{"formula": "ordered Zr0.5Ti0.5S2", "sg": "P2/m", "xc": "r2SCAN+rVV10", "mean phonon frequency (Zr) [cm-1]": 152, "mean phonon frequency (Ti) [cm-1]": 185, "mean phonon frequency (S) [cm-1]": 251}
{"formula": "collinsite (Ca2Mg(PO4)2·2H2O)", "xc": "r2SCAN meta-GGA", "highest polar longitudinal frequency [cm-1]": 3288}
{"formula": "SrNi2(AsO4)2", "sg": "R-3", "xc": "r2SCAN+U", "mean on site force constant (Sr) [N/m]": 45, "mean on site force constant (Ni) [N/m]": 218, "mean on site force constant (As) [N/m]": 774, "mean on site force constant (O) [N/m]": 258}
{"formula": "K3BP2", "sg": "C2/c", "case": "electrons in the conduction band", "xc": "HSE06 + spin-orbit coupling", "Seebeck coefficient at 300 K (doping 1e+18 per cm³) [μV/K]": -539, "Seebeck coefficient at 300 K (doping 1e+19 per cm³) [μV/K]": -343, "Seebeck coefficient at 300 K (doping 1e+20 per cm³) [μV/K]": -166, "Seebeck coefficient at 300 K (doping 1e+21 per cm³) [μV/K]": -51}
{"formula": "BaPdTeO6", "sg": "P312", "xc": "r2SCAN meta-GGA", "mean on site force constant (Ba) [N/m]": 86, "mean on site force constant (Pd) [N/m]": 610, "mean on site force constant (Te) [N/m]": 683, "mean on site force constant (O) [N/m]": 227}
{"formula": "Sr3Mg6In5", "sg": "Immm", "xc": "r2SCAN meta-GGA", "resistivity rise at 300 K [% per K]": 0.35, "resistivity at 77 K [μΩ cm]": 9.8, "resistivity of 8nm wire along best of three axes at 300 K [μΩ cm]": 57, "current weighted mean free path at 300 K [nm]": 5.4, "Drude lifetime at 300 K [fs]": 8.3, "electronic thermal conductivity by Wiedemann Franz at 300 K [W/(m K)]": 15}
{"formula": "moganite (SiO2)", "case": "electrons in the conduction band", "xc": "HSE06 + spin-orbit coupling", "Seebeck coefficient at 300 K (doping 1e+18 per cm³) [μV/K]": -403, "Seebeck coefficient at 300 K (doping 1e+19 per cm³) [μV/K]": -212, "Seebeck coefficient at 300 K (doping 1e+20 per cm³) [μV/K]": -69}
{"formula": "Sr2ZnP2", "sg": "Cmc2_1", "xc": "HSE06 + spin-orbit coupling", "undoped Seebeck coefficient with scattering by density of states (900 K) [μV/K]": -366}
{"formula": "Mg6MnO8", "sg": "Fm-3m", "case": "at T = 600 K", "xc": "r2SCAN+U", "lattice thermal conductivity [W/(m K)]": 8.1, "isotopically pure lattice thermal conductivity [W/(m K)]": 8.2, "lattice thermal conductivity in 100 nm grains [W/(m K)]": 6.2, "lattice thermal diffusivity [mm²/s]": 2.1, "isochoric heat capacity [MJ/(m³ K)]": 3.89, "heat capacity weighted anharmonic linewidth percent of frequency": 2.2}
{"formula": "Ba2AuSe", "sg": "Pmmn", "xc": "r2SCAN+rVV10", "rms displacement at 298 K (Ba, a) [Å]": 0.121, "rms displacement at 298 K (Ba, b) [Å]": 0.121, "rms displacement at 298 K (Ba, c) [Å]": 0.119, "rms displacement at 298 K (Au, a) [Å]": 0.140, "rms displacement at 298 K (Au, b) [Å]": 0.142, "rms displacement at 298 K (Au, c) [Å]": 0.125}
{"formula": "Ba2Fe2Ti4O13", "sg": "C2/m", "xc": "r2SCAN+U", "rms displacement along one axis at 298 K (Ba) [Å]": 0.091, "rms displacement along one axis at 298 K (Fe) [Å]": 0.069, "rms displacement along one axis at 298 K (Ti) [Å]": 0.065, "rms displacement along one axis at 298 K (O) [Å]": 0.081}
{"formula": "BaSn2S3", "sg": "P21/m", "xc": "r2SCAN + spin-orbit coupling", "undoped conductivity over relaxation time (best conducting, 900 K) [×10¹⁸ per Ω m s]": 0.00082, "undoped conductivity over relaxation time (second, 900 K) [×10¹⁸ per Ω m s]": 0.00034, "undoped conductivity over relaxation time (third, 900 K) [×10¹⁸ per Ω m s]": 0.00020}
{"formula": "SrHBr", "sg": "P4/nmm", "xc": "r2SCAN meta-GGA", "rms displacement along one axis at 298 K (Sr) [Å]": 0.105, "rms displacement along one axis at 298 K (H) [Å]": 0.160, "rms displacement along one axis at 298 K (Br) [Å]": 0.117}
{"formula": "Ba2Al2O5", "sg": "Imma", "xc": "r2SCAN meta-GGA", "mean electronic permittivity": 3.71}
{"formula": "VO2", "sg": "I4/m", "case": "at T = 300 K", "xc": "r2SCAN+U", "frequency below which heat is carried (50%) [cm-1]": 71, "frequency below which heat is carried (90%) [cm-1]": 224}
{"formula": "CuAlTeSe", "sg": "I212121", "case": "at 300 K", "xc": "r2SCAN meta-GGA", "cubic forces at classical thermal displacements percent of harmonic": 20, "four phonon percent of heat carrying phonons scattering": 15, "tunnelling percent of conductivity": 2}
{"formula": "MnFe2Sn3", "sg": "Cmmm", "xc": "r2SCAN meta-GGA", "remark": "without LO-TO splitting", "highest zone-center phonon frequency [cm-1]": 267}
{"formula": "Cu2HgSiSe2S2", "sg": "Fmm2", "xc": "r2SCAN meta-GGA", "energy above hull [meV/atom]": 23, "cohesive energy [eV/atom]": 3.40, "density [g/cm³]": 5.76, "formation energy with spin-orbit coupling [eV/atom]": -0.420}
{"formula": "ordered Sr0.75Ca0.25Se", "sg": "P4/mmm", "case": "electrons in the conduction band", "xc": "HSE06 + spin-orbit coupling", "Seebeck coefficient at 900 K (doping 1e+18 per cm³) [μV/K]": -628, "Seebeck coefficient at 900 K (doping 1e+19 per cm³) [μV/K]": -431, "Seebeck coefficient at 900 K (doping 1e+20 per cm³) [μV/K]": -238, "Seebeck coefficient at 900 K (doping 1e+21 per cm³) [μV/K]": -79}
{"formula": "Ca2BiO2(AsO4)", "sg": "Cmc2_1", "xc": "r2SCAN meta-GGA", "vibrational free energy (50 K) [meV/atom]": 62, "vibrational free energy (100 K) [meV/atom]": 60, "vibrational free energy (200 K) [meV/atom]": 49, "vibrational free energy (298 K) [meV/atom]": 30, "vibrational free energy (600 K) [meV/atom]": -66, "vibrational free energy (1000 K) [meV/atom]": -248}
{"formula": "BaGe2As2", "sg": "P42mc", "xc": "HSE06 + spin-orbit coupling", "undoped conductivity over relaxation time (a, 600 K) [×10¹⁸ per Ω m s]": 0.0055, "undoped conductivity over relaxation time (a, 900 K) [×10¹⁸ per Ω m s]": 0.095, "undoped conductivity over relaxation time (c, 600 K) [×10¹⁸ per Ω m s]": 0.0037, "undoped conductivity over relaxation time (c, 900 K) [×10¹⁸ per Ω m s]": 0.062}
{"formula": "GaMoO3", "sg": "C2/c", "case": "at T = 600 K", "xc": "r2SCAN+U", "lattice thermal conductivity (a) [W/(m K)]": 6.9, "lattice thermal conductivity (b) [W/(m K)]": 5.5, "lattice thermal conductivity (c) [W/(m K)]": 7.8}
{"formula": "spinel Ni2GeO4", "xc": "r2SCAN+U", "highest phonon frequency [cm-1]": 770, "mean phonon frequency [cm-1]": 386, "Debye temperature of the mean phonon frequency [K]": 741, "widest phonon gap [cm-1]": 140, "zero point energy [meV/atom]": 71.8, "isochoric specific heat at 298 K [J/(g K)]": 0.509}
{"formula": "SiPN3", "sg": "P2_1", "case": "electrons in the conduction band", "xc": "r2SCAN + spin-orbit coupling", "Seebeck coefficient at 600 K (doping 1e+18 per cm³) [μV/K]": -682, "Seebeck coefficient at 600 K (doping 1e+19 per cm³) [μV/K]": -484, "Seebeck coefficient at 600 K (doping 1e+20 per cm³) [μV/K]": -289, "Seebeck coefficient at 600 K (doping 1e+21 per cm³) [μV/K]": -128}
{"formula": "Al3BC3", "sg": "P6_3cm", "xc": "r2SCAN meta-GGA", "rms displacement along one axis at 0 K (Al) [Å]": 0.046, "rms displacement along one axis at 0 K (B) [Å]": 0.056, "rms displacement along one axis at 0 K (C) [Å]": 0.052}
{"formula": "HfMn6Ge6", "sg": "P6/mmm", "xc": "r2SCAN meta-GGA", "vibrational free energy (50 K) [meV/atom]": 37, "vibrational free energy (100 K) [meV/atom]": 34, "vibrational free energy (200 K) [meV/atom]": 19, "vibrational free energy (298 K) [meV/atom]": -6, "vibrational free energy (600 K) [meV/atom]": -126, "vibrational free energy (1000 K) [meV/atom]": -343}
{"formula": "AgAlSnTe4", "sg": "I-4", "case": "at T = 300 K", "xc": "r2SCAN+rVV10", "frequency below which heat is carried (50%) [cm-1]": 26, "frequency below which heat is carried (90%) [cm-1]": 46}
{"formula": "SrMg2Bi2", "sg": "P-3m1", "xc": "r2SCAN+rVV10", "percent change of axes for 1 percent of volume (a)": 0.31, "percent change of axes for 1 percent of volume (c)": 0.37}
{"formula": "Er3CuSiS7", "sg": "P6_3", "xc": "r2SCAN meta-GGA", "remark": "signs depend on the cell's orientation", "piezoelectric stress coefficient (e14) [C/m²]": -0.08, "piezoelectric stress coefficient (e15) [C/m²]": -0.32, "piezoelectric stress coefficient (e31) [C/m²]": -0.39, "piezoelectric stress coefficient (e33) [C/m²]": 1.77}
{"formula": "Ca2AlSbO6", "sg": "P2_1/c", "case": "at T = 600 K", "xc": "r2SCAN meta-GGA", "lattice thermal conductivity within one 100 nm grain (a) [W/(m K)]": 3.4, "lattice thermal conductivity within one 100 nm grain (b) [W/(m K)]": 3.3, "lattice thermal conductivity within one 100 nm grain (c) [W/(m K)]": 3.4}
{"formula": "Ba3Sn2", "sg": "P4_32_12", "case": "at T = 300 K", "xc": "r2SCAN meta-GGA", "frequency below which heat is carried (50%) [cm-1]": 26, "frequency below which heat is carried (90%) [cm-1]": 65}
{"formula": "FeTaMoO6", "sg": "P4_2nm", "xc": "HSE06 hybrid DFT", "electronic permittivity": 5.93, "refractive index": 2.43, "birefringence": 0.019, "reflectance below the gap": 0.174, "electronic polarisability [Å³ per formula unit]": 15.2}